DFT results

YMg3AsP2 (P6_3/mmc) was studied in r2SCAN+rVV10, where its volume equals 24 Å³ per atom.
BaCoGaN2 (I4/mmm) was studied in r²SCAN, where its calculated band gap equals 0.0 eV.
Within r²SCAN, CaAg4MgO4 (C2) is found to have a net magnetic moment of 0.0 μB per atom.
a Ga2O3(51-3) slab (C2/m) was studied in r²SCAN (remark: perhaps lowered by a distortion), where its surface energy equals 0.6 J/m².
MgFe2Al2GeV2O12 (R3) was studied in r2SCAN+U, where its net magnetic moment equals 0.3 μB per atom.
ZnNbN (P3m1) was studied in r²SCAN (remark: the magnetic order is undecided), where its largest atomic moment equals 0.08 μB, its magnetisation equals 0.00 T, its size of the spin polarisation at Fermi level equals 13 % and its lead of parallel spins over the best other order equals 0.0 meV per magnetic atom.
CsAgI2 (Cmc21) was studied in r²SCAN, where its bulk modulus equals 13 GPa.
Within r²SCAN, a HfMnSi(112) slab (Pnma) is found to have a surface energy of 2.1 J/m².
Ta2Cr3Pd7 (P-3m1) was studied in r²SCAN, where its volume equals 15 Å³ per atom.
Cu4PdAl5O10 (R-3m) was studied in r²SCAN, where its net magnetic moment equals 0.0 μB per atom.
Within r²SCAN, Cs3Tl2Pb4 (Immm) is found to have a volume of 45 Å³ per atom.
Mg3BiAs2P (P3m1) was studied in r2SCAN+rVV10, where its volume equals 23 Å³ per atom.
Within r2SCAN+U, CoMn2O5 (P21) is found to have a density of 5.02 g/cm³ and an energy above competing phases of 14 meV/atom.
PbIn2S4 (Cmcm) was studied in HSE, where its calculated band gap equals 1.1 eV.
SrCo2Rh3 (P6/mmm) was studied in r²SCAN, where its bulk modulus equals 136 GPa.
Within r2SCAN+rVV10, LaHfO (Pmma) is found to have a net magnetic moment of 0.0 μB per atom.
Nb3C (P2_1/m) was studied in r²SCAN, where its volume equals 15 Å³ per atom.
GdHBr (R3m) was studied in r2SCAN+rVV10, where its formation energy equals -1.2 eV per atom.
Within r²SCAN, ZrGaSi2 (I4/mmm) is found to have a density of 5.58 g/cm³, an energy above competing phases of 257 meV/atom, a cohesive energy of 4.71 eV/atom and a states at Fermi level of 0.50 per eV per atom.
Within r2SCAN+rVV10, YPtTiTe5 (Cmc2_1) is found to have a volume of 27 Å³ per atom.
Within r²SCAN, AlB3C3 (P2_1/c) is found to have a shear modulus of 83 GPa and a Young's modulus of 201 GPa.
Within r²SCAN, NiBe3O (P-4m2) (remark: the magnetic order is undecided) is found to have a net magnetic moment of 0.1 μB per atom.
FeTa3N6 (Pnma) was studied in r²SCAN, where its largest atomic moment equals 3.34 μB, its magnetisation equals 0.00 T and its lead of parallel spins over the best other order equals -36 meV per magnetic atom.
Within r2SCAN+rVV10, NbSe (C2/m) is found to have a largest atomic moment of 0.91 μB, a magnetisation of 0.00 T, a size of the spin polarisation at Fermi level of 0.00 % and a lead of parallel spins over the best other order of -94 meV per magnetic atom.